Task: estimate the r2SCAN+D3(BJ) result for a (100)-oriented surface of CdLiPSe$_4$ in I$\bar{4}$, #82 (15.4-Å-thick slab).
Answer: ionization energy 6.05 eV